compound  case  functional  remark  result
loss of one H atom from adsorbed HCOOH to the Mo(110) surface, leaving COOH* and H*, at a fluorine precoverage of 10.7 atoms per nm²  1.12 nm² surface supercell  harmonic transition-state theory on RPBE//rev-vdW-DF2  the layer rearranges into a higher form than its reference, and a lower one may exist; the layer has a lower arrangement that the search missed; the barrier may be too high, as the path starts above the reactants' lowest state  log10 k_f(200 °C) in s⁻¹ 9.6; log10 k_f(300 °C) in s⁻¹ 10.2; log10 k_f(400 °C) in s⁻¹ 10.6; log10 of the site-normalized backward rate constant in s⁻¹ at unit coverages, 300 °C 2.3
decomposition of surface-bound CH4 to surface-bound CH3 and hydrogen adatom on Ru(10-11)  -  harmonic transition-state theory on RPBE//rev-vdW-DF2  the reactant is unbound in this method, so this means little  log10 k_f(200 °C) in s⁻¹ 5.1; log10 k_f(300 °C) in s⁻¹ 6.2; log10 k_f(400 °C) in s⁻¹ 7.0